DFT results

| Crystal | Case | Functional | Remark | Stable charge from the valence band maximum to the conduction band minimum of Al₀.₂₅Ga₀.₇₅N [e] |
|---|---|---|---|---|
| Ga on Al's site near the interface of Al2O3 on Al0.25Ga0.75N(0001) | 4.8 Å into the amorphous Al2O3 from interface 2, the N face, (000-1), of Al0.25Ga0.75N against Al2O3, at a site bonded to 5 O | r²SCAN | one site in one model; shallow levels aren't counted | 0.00 |
| silicon dangling bond back-bonded to three N atoms with an H atom added, near the interface of Si₃N₄ on the polar faces of Al₀.₂₅Ga₀.₇₅N | 5.1 Å into the amorphous Si3N4 from interface 2, the N face, (000-1), of Al0.25Ga0.75N against Si3N4 | HISS | one site in one model; shallow levels aren't counted; a lower structure may be missing; a form with H as a separate proton is probably lower | 0.00 |
| O vacancy with 2 F atoms added near the interface between SiO₂ and the polar faces of Al₀.₂₅Ga₀.₇₅N | 1.0 Å into the amorphous SiO2 from interface 1, the metal face, (0001), of Al0.25Ga0.75N against SiO2 | HSE | one site in one model; shallow levels aren't counted | 0.00 |